Q: What does rev-vdW-DF2 give for splitting of CCHCHCHCCHCHC* into CHCHCHC* and CCHCHC* on the (111) face of rhodium with preadsorbed iodine at 3.0 × 10¹⁴ cm⁻² (A = 1.01 nm²)?
A: The d_TS(C–C) of the breaking bond is 2.06 Å, the ν_imag of the transition state (magnitude, slab frozen) is 219 cm^-1, the net QTAIM charge on the adsorbate in the transition state is -0.90 e and the ZPE difference between transition state and initial state is -0.08 eV.

Task: estimate the rev-vdW-DF2 result for decomposition of adsorbed CH2C to adsorbed CH2 and adsorbed atomic carbon on the Ir(111) surface (remark: further bonds break past the saddle).
Answer: d_TS(C–C) of the breaking bond 1.89 Å, ν_imag of the transition state (magnitude, slab frozen) 434 cm^-1, net QTAIM charge on the adsorbate in the transition state -0.50 e and ZPE difference between transition state and initial state -0.09 eV

Q: What does rev-vdW-DF2 give for the reaction cyclo[C(CCH)CCHCHCHCH]* → cyclo[C(C)CCHCHCHCH]* + CH* on Mo(110) precovered with 10.7 O per nm² (A = 1.12 nm²) (remark: the layer has a lower arrangement that the search missed; the barrier may be too high, as the path starts above the reactants' lowest state; the layer rearranges into a higher form than its reference, and a lower one may exist)?
A: The d_TS(C–C) of the breaking bond is 2.02 Å, the ν_imag of the transition state (magnitude, slab frozen) is 244 cm^-1, the net QTAIM charge on the adsorbate in the transition state is -1.63 e and the ZPE difference between transition state and initial state is -0.06 eV.

Task: estimate the rev-vdW-DF2 result for decomposition of adsorbed CHC to adsorbed CH and adsorbed atomic carbon on the Ru(10-11) surface.
Answer: d_TS(C–C) of the breaking bond 1.92 Å, ν_imag of the transition state (magnitude, slab frozen) 368 cm^-1, net QTAIM charge on the adsorbate in the transition state -1.02 e and ZPE difference between transition state and initial state -0.05 eV